{"compound": "MgPt5Si", "space_group": "P4/mmm, no. 123", "method": "r2SCAN meta-GGA", "formation energy per atom [eV per atom]": -0.7}
{"compound": "SnNbO4", "space_group": "Cm", "method": "G0W0 from r2SCAN (with r2SCAN's spin-orbit coupling added)", "calculated lowest direct energy gap at the G0W0 level including spin–orbit interaction [eV]": 2.77, "calculated difference between the direct and fundamental band gaps (G0W0+SOC) [eV]": 0.38}
{"compound": "H-type La2Si2O7", "system": "hydrogen interstitial", "method": "r2SCAN meta-GGA", "binding energy of a single interstitial H atom [eV]": -2.19, "partial atomic volume of a single added H atom [Å³]": 5.8, "change in the cell's net magnetic moment due to a single hydrogen interstitial [μ_B]": 1}
{"compound": "Pt7Sn8RuS8", "space_group": "P1, no. 1", "method": "r2SCAN meta-GGA", "calculated bandgap energy [eV]": 0.1}
{"compound": "Sc2Ni3", "space_group": "Cmce, no. 64", "method": "r2SCAN meta-GGA", "formation energy per atom [eV per atom]": -0.4}
{"compound": "TbFeAl", "space_group": "Amm2", "system": "(100) surface", "method": "r2SCAN meta-GGA", "surface formation energy [J/m^2]": 1.6}
{"compound": "Ba2Ti6O13", "space_group": "C2/m, no. 12", "method": "r2SCAN meta-GGA", "calculated minimum direct band gap [eV]": 0.30}
{"compound": "layered perovskite Sr2Nb2O7", "space_group": "Cmc21, no. 36", "system": "neutral oxygen-site vacancy, O-rich regime", "method": "r2SCAN meta-GGA", "E_f [eV]": 5.8}
{"compound": "Ba2SnTe3", "space_group": "Pnma", "method": "r2SCAN+rVV10", "bulk modulus B [GPa]": 30}
{"compound": "Mg3SeS2", "space_group": "P-3m1, no. 164", "system": "(01-12)-oriented surface", "method": "r2SCAN+rVV10", "IP [eV]": 5.2}
{"compound": "α-GeTe", "method": "r2SCAN+rVV10", "total magnetic moment per atom [Bohr magnetons per atom]": 0.0}
{"compound": "CrTi15N16", "space_group": "Im-3m, no. 229", "method": "DFT (PBEsol)", "formation energy per atom [eV per atom]": -1.8}
{"compound": "Zr10Al3Sb3", "space_group": "Fmm2", "method": "r2SCAN meta-GGA", "formation energy per atom [eV per atom]": -0.5}
{"compound": "SrO2", "space_group": "Pnma, no. 62", "measured": "SrO2 (I4/mmm): formation enthalpy = -154 kcal/mol (298 K)", "method": "r2SCAN+rVV10", "formation energy per atom [eV per atom]": -2.1}
{"compound": "Co17Ni12", "space_group": "I-43m", "method": "r2SCAN meta-GGA", "bulk modulus B [GPa]": 206}
{"compound": "Ta5Ru6Rh", "space_group": "Immm, no. 71", "system": "(0 1 1)-oriented surface", "method": "DFT (PBEsol)", "work function [eV]": 4.4}
{"compound": "LiScCuAl", "space_group": "F-43m, no. 216", "method": "RPA on RPBE's orbitals, for r2SCAN's lowest face", "surface formation energy calculated within the random-phase approximation (RPA) [J/m^2]": 1.50}
{"compound": "Ga2Te5", "space_group": "I4/m, no. 87", "method": "r2SCAN+rVV10", "G [GPa]": 21, "modulus of elasticity [GPa]": 49}
{"compound": "Tb2Mg", "space_group": "I4/mmm", "method": "r2SCAN meta-GGA", "remark": "4f moments left out", "total magnetic moment per atom [Bohr magnetons per atom]": 0.3}
{"compound": "Ba8LuCr7F40", "space_group": "P1, no. 1", "method": "r2SCAN+U", "calculated density [g/cm³]": 5.02, "energy above the lowest-energy combination of other phases [meV/atom]": 14}
{"compound": "AgIn(SeO4)2", "space_group": "C2/m", "method": "r2SCANh", "calculated minimum direct band gap [eV]": 2.76, "calculated band gap including spin-orbit coupling [eV]": 2.54, "calculated density [g/cm³]": 4.83, "energy above the lowest-energy combination of other phases [meV/atom]": 2}
{"compound": "Mg7NiSc16O32", "space_group": "P-43m, no. 215", "method": "r2SCAN0", "calculated density [g/cm³]": 3.67, "energy above the lowest-energy combination of other phases [meV/atom]": 63}
{"compound": "Co5Al3", "space_group": "Cmmm, no. 65", "method": "DFT (PBEsol)", "mean E_vac for a set of vacancies [eV]": 1.14}
{"compound": "NdPdPt2B", "space_group": "P4mm, no. 99", "method": "r2SCAN meta-GGA", "degree of elongation of the equilibrium particle shape": 1, "ECS flatness": 1, "average surface energy γ_avg of the Wulff particle [J/m^2]": 1.43, "E_form (5 nm NP) [eV per atom]": -0.679, "sphericity of the Wulff shape": 0.92}